Computed values

monoclinic ZrO2 (P21/c) (101) surface, bare, lowest termination found / r2SCAN+rVV10 (remark: not checked against measurements) / surface energy: 1.94 J/m²
Hf0.5Zr0.5O2 (111) surface (polar orthorhombic phase, space group Pca2_1, No. 29), polar axis c, bare, lowest termination found, mean of both sides, with O²⁻ added on the polarization's positive face and O²⁻ taken off on its negative one / r2SCAN+rVV10 (remark: not checked against measurements) / surface energy: 1.60 J/m²
(110) surface of cubic (Fm-3m) HfO2, bare, lowest termination found / r2SCAN+rVV10 (remark: not checked against measurements; keeps its phase only while its symmetry is held) / surface energy: 1.90 J/m²
the (001) surface of rutile (P42/mnm) TiO2, bare, lowest termination found / r2SCAN+rVV10 (remark: not checked against measurements) / surface energy: 1.71 J/m²
(110) surface of rock salt (Fm-3m) MgO, with water at a chemical potential of -1.5 eV from a free molecule's energy at 0 K, lowest termination found / r2SCAN+rVV10 (remark: this method missed its lab check) / surface energy: 1.74 J/m²
(0001) surface of α (corundum, R-3c) Al2O3, bare, lowest termination found / r2SCAN+rVV10 (remark: not checked against measurements) / surface energy: 2.15 J/m²